crystal & case & functional & remark & result \\
\hline
gas-phase reaction HfCp2(OiPr)2 → HfCp2(OiPr) + OiPr & - & PBE0-D3(BJ) & not checked against measurements & bond-breaking enthalpy at 298 K 406.7 kJ mol⁻¹; entropy of reaction, ΔS_rxn (T = 298 K, P = 1 bar) 205 J/(mol K) \\
gas-phase reaction LaCl2(NiPr2) → LaCl2 + NiPr2 & - & ωB97M-V//PBE0-D3(BJ) & not checked against measurements & bond-breaking enthalpy at 298 K 380.9 kJ mol⁻¹; reaction Gibbs free energy at 298 K and 1 bar 326 kJ mol⁻¹; reaction Gibbs free energy at 500 K and 1 bar 286 kJ mol⁻¹; reaction Gibbs free energy at 700 K and 1 bar 247 kJ mol⁻¹ \\
gas-phase reaction AsH2(OMe) → AsH2 + OMe & - & PBE0-D3(BJ) & not checked against measurements & bond-breaking enthalpy at 298 K 261.3 kJ mol⁻¹; entropy of reaction, ΔS_rxn (T = 298 K, P = 1 bar) 163 J/(mol K) \\
gas-phase reaction OsO → Os + O & - & CCSD(T)//PBE0-D3(BJ) & not checked against measurements; spin-orbit coupling is treated only roughly; a ground state's spin is unsure; the program warned about an electronic state & bond-breaking enthalpy at 298 K 429.4 kJ mol⁻¹ \\
gas-phase reaction PCl2(hmds) → PCl2 + hmds & hmds: bis(trimethylsilyl)amido & PBE0-D3(BJ) & not checked against measurements & bond-breaking enthalpy at 298 K 347.2 kJ mol⁻¹; entropy of reaction, ΔS_rxn (T = 298 K, P = 1 bar) 222 J/(mol K) \\
gas-phase reaction Cr(CO)5 → Cr(CO)4 + CO & - & r²SCAN-D4//PBE0-D3(BJ) & this method missed its lab check & bond-breaking enthalpy at 298 K 180.7 kJ mol⁻¹ \\
the gas-phase reaction Co(SiCl3)(CO)4 → Co(CO)4 + SiCl3 & - & r²SCAN-D4//PBE0-D3(BJ) & not checked against measurements & bond-breaking enthalpy at 298 K 248.1 kJ mol⁻¹ \\
gas-phase reaction FeF → Fe + F & - & ωB97M(2)//PBE0-D3(BJ) & a ground state's spin is unsure & bond-breaking enthalpy at 298 K 457.6 kJ mol⁻¹ \\
the gas-phase reaction ScCp2Br → ScCp2 + Br & - & ωB97M-V//PBE0-D3(BJ) & not checked against measurements; unsure, as CCSD(T) disagrees & bond-breaking enthalpy at 298 K 412.2 kJ mol⁻¹; reaction Gibbs free energy at 298 K and 1 bar 369 kJ mol⁻¹; reaction Gibbs free energy at 500 K and 1 bar 341 kJ mol⁻¹; reaction Gibbs free energy at 700 K and 1 bar 313 kJ mol⁻¹ \\
gas-phase reaction ZnClBr → ZnBr + Cl & - & PBE0-D3(BJ) & - & bond-breaking enthalpy at 298 K 418.6 kJ mol⁻¹; entropy of reaction, ΔS_rxn (T = 298 K, P = 1 bar) 131 J/(mol K) \\
gas-phase reaction PbI4 → PbI3 + I & - & ωB97M-V//PBE0-D3(BJ) & - & bond-breaking enthalpy at 298 K 140.7 kJ mol⁻¹; reaction Gibbs free energy at 298 K and 1 bar 95 kJ mol⁻¹; reaction Gibbs free energy at 500 K and 1 bar 62 kJ mol⁻¹; reaction Gibbs free energy at 700 K and 1 bar 29 kJ mol⁻¹ \\
gas-phase reaction TeHEt → TeH + Et & - & CCSD(T)//PBE0-D3(BJ) & spin-orbit coupling is treated only roughly & bond-breaking enthalpy at 298 K 215.2 kJ mol⁻¹ \\
the gas-phase reaction WPhCl5 → WCl5 + Ph & - & ωB97M(2)//PBE0-D3(BJ) & not checked against measurements; spin-orbit coupling is treated only roughly & bond-breaking enthalpy at 298 K 148.4 kJ mol⁻¹ \\
gas-phase reaction Cu(nacnac)(NCMe) → Cu(nacnac) + MeCN & NCMe: acetonitrile, nacnac: N,N'-dimethyl-2,4-pentanediiminato & CCSD(T)//PBE0-D3(BJ) & - & bond-breaking enthalpy at 298 K 76.1 kJ mol⁻¹ \\
gas-phase reaction GeMe3(acac) → GeMe2(acac) + Me & acac: acetylacetonato & r²SCAN-D4//PBE0-D3(BJ) & - & bond-breaking enthalpy at 298 K 211.5 kJ mol⁻¹ \\
gas-phase reaction GaCl2(OtBu) → GaCl2 + OtBu & - & r²SCAN-D4//PBE0-D3(BJ) & not checked against measurements & bond-breaking enthalpy at 298 K 342.5 kJ mol⁻¹ \\
gas-phase reaction Mo(NtBu)2(NEt2)2 → Mo(NtBu)2(NEt2) + NEt2 & - & ωB97M(2)//PBE0-D3(BJ) & not checked against measurements & bond-breaking enthalpy at 298 K 322.9 kJ mol⁻¹ \\
gas-phase reaction Ru(PhEt)(cod) → Ru(PhEt) + cod & PhEt: ethylbenzene, cod: 1,5-cyclooctadiene & CCSD(T)//PBE0-D3(BJ) & not checked against measurements & bond-breaking enthalpy at 298 K 394.5 kJ mol⁻¹ \\
gas-phase reaction MgPh2 → MgPh + Ph & - & PBE0-D3(BJ) & not checked against measurements & bond-breaking enthalpy at 298 K 283.4 kJ mol⁻¹; entropy of reaction, ΔS_rxn (T = 298 K, P = 1 bar) 168 J/(mol K) \\
the gas-phase reaction PbI2 → PbI + I & - & ωB97M(2)//PBE0-D3(BJ) & spin-orbit coupling is treated only roughly & bond-breaking enthalpy at 298 K 216.1 kJ mol⁻¹ \\
the gas-phase reaction HfCl3(OAc) → HfCl3 + OAc & - & ωB97M-V//PBE0-D3(BJ) & not checked against measurements & bond-breaking enthalpy at 298 K 551.2 kJ mol⁻¹; reaction Gibbs free energy at 298 K and 1 bar 497 kJ mol⁻¹; reaction Gibbs free energy at 500 K and 1 bar 459 kJ mol⁻¹; reaction Gibbs free energy at 700 K and 1 bar 422 kJ mol⁻¹ \\
gas-phase reaction MnCp(CO)2(N2) → MnCp(CO)2 + N2 & - & r²SCAN-D4//PBE0-D3(BJ) & this method missed its lab check; a ground state's spin is unsure & bond-breaking enthalpy at 298 K 127.9 kJ mol⁻¹ \\
gas-phase reaction SiCl(OH)3 → SiCl(OH)2 + OH & - & ωB97M-V//PBE0-D3(BJ) & not checked against measurements & bond-breaking enthalpy at 298 K 565.9 kJ mol⁻¹; reaction Gibbs free energy at 298 K and 1 bar 516 kJ mol⁻¹; reaction Gibbs free energy at 500 K and 1 bar 483 kJ mol⁻¹; reaction Gibbs free energy at 700 K and 1 bar 450 kJ mol⁻¹ \\
gas-phase reaction ZrHCl3 → ZrCl3 + H & - & CCSD(T)//PBE0-D3(BJ) & not checked against measurements & bond-breaking enthalpy at 298 K 289.8 kJ mol⁻¹ \\
gas-phase reaction SnMe3Et → SnMe3 + Et & - & ωB97M(2)//PBE0-D3(BJ) & - & bond-breaking enthalpy at 298 K 280.0 kJ mol⁻¹ \\
gas-phase reaction SiCl4(AsH3) → SiCl4 + AsH3 & - & ωB97M(2)//PBE0-D3(BJ) & not checked against measurements; a ligand is only loosely held & bond-breaking enthalpy at 298 K 2.2 kJ mol⁻¹ \\
gas-phase reaction InBr3 → InBr2 + Br & - & ωB97M-V//PBE0-D3(BJ) & not checked against measurements & bond-breaking enthalpy at 298 K 300.7 kJ mol⁻¹; reaction Gibbs free energy at 298 K and 1 bar 258 kJ mol⁻¹; reaction Gibbs free energy at 500 K and 1 bar 228 kJ mol⁻¹; reaction Gibbs free energy at 700 K and 1 bar 197 kJ mol⁻¹ \\
gas-phase reaction AlCl(NH2)2 → AlCl(NH2) + NH2 & - & ωB97M(2)//PBE0-D3(BJ) & not checked against measurements & bond-breaking enthalpy at 298 K 449.9 kJ mol⁻¹ \\
gas-phase reaction InCl3(NMe3) → InCl3 + NMe3 & - & PBE0-D3(BJ) & this method missed its lab check & bond-breaking enthalpy at 298 K 144.6 kJ mol⁻¹; entropy of reaction, ΔS_rxn (T = 298 K, P = 1 bar) 167 J/(mol K) \\
gas-phase reaction GeMe2(OMe)2 → GeMe2(OMe) + OMe & - & ωB97M-V//PBE0-D3(BJ) & not checked against measurements & bond-breaking enthalpy at 298 K 388.1 kJ mol⁻¹; reaction Gibbs free energy at 298 K and 1 bar 334 kJ mol⁻¹; reaction Gibbs free energy at 500 K and 1 bar 296 kJ mol⁻¹; reaction Gibbs free energy at 700 K and 1 bar 258 kJ mol⁻¹ \\
the gas-phase reaction Al(dmap)3 → Al(dmap)2 + dmap & dmap: 1-dimethylamino-2-propoxo & ωB97M-V//PBE0-D3(BJ) & not checked against measurements & bond-breaking enthalpy at 298 K 528.5 kJ mol⁻¹; reaction Gibbs free energy at 298 K and 1 bar 463 kJ mol⁻¹; reaction Gibbs free energy at 500 K and 1 bar 415 kJ mol⁻¹; reaction Gibbs free energy at 700 K and 1 bar 368 kJ mol⁻¹ \\
gas-phase reaction Zr(NH2)3(NMe2) → Zr(NH2)3 + NMe2 & - & CCSD(T)//PBE0-D3(BJ) & not checked against measurements & bond-breaking enthalpy at 298 K 368.1 kJ mol⁻¹ \\